DFT results

Q: What does r²SCAN+rVV10 give for one H2 molecule in amorphous Hf2Si2O5N2 (at one cell's bottleneck, in a ring of 3 Hf, 2 Si, 2 N and 3 O atoms, centred 1.61 Å from the nearest atom of the undisturbed glass, closest contact H to O 1.75 Å) (remark: not checked against measurements; a learned potential made the glass)?
A: The permeation barrier (highest point on the lowest-barrier path through the glass, relative to the free gas) is 1.01 eV, the activation energy for diffusion, from the most stable site to the top of the easiest path through the glass is 1.13 eV and the ZPVE contribution to the permeation energy barrier is 0.15 eV.

Task: estimate the rev-vdW-DF2 on r²SCAN+rVV10 geometries result for one HF molecule in bond-switching model of amorphous SiO<sub>2</sub> at normal density (at one cell's bottleneck, in a ring of 7 Si and 7 O atoms, centred 2.38 Å from the nearest atom of the undisturbed glass, closest contact H to O 1.57 Å) (remark: not checked against measurements; the glass is a bond-switching model).
Answer: permeation barrier (highest point on the lowest-barrier path through the glass, relative to the free gas) -0.05 eV and activation energy for diffusion, from the most stable site to the top of the easiest path through the glass 0.46 eV

Task: estimate the r²SCAN+rVV10 result for one triplet O2 molecule in Si<sub>30</sub>B<sub>8</sub>O<sub>72</sub> glass (a borosilicate with cation ratio B:Si = 4:15) (at one cell's bottleneck, in a ring of 8 Si, 2 B and 10 O atoms, centred 1.85 Å from the nearest atom of the undisturbed glass, closest contact O to O 2.44 Å) (remark: not checked against measurements; the glass is a bond-switching model; the search can miss sites where the gas takes an electron or reacts).
Answer: permeation barrier (highest point on the lowest-barrier path through the glass, relative to the free gas) 0.76 eV, activation energy for diffusion, from the most stable site to the top of the easiest path through the glass 1.09 eV and ZPVE contribution to the permeation energy barrier 0.05 eV

Task: estimate the r²SCAN+rVV10 result for one Kr atom in amorphous Al<sub>2</sub>SiO<sub>5</sub> network (at one cell's bottleneck, in a ring of 5 Al, 1 Si and 6 O atoms, centred 1.09 Å from the nearest atom of the undisturbed glass, closest contact Kr to Al 2.42 Å) (remark: not checked against measurements; a learned potential made the glass; bonds of the glass change).
Answer: permeation barrier (highest point on the lowest-barrier path through the glass, relative to the free gas) 5.31 eV and ZPVE contribution to the permeation energy barrier 0.02 eV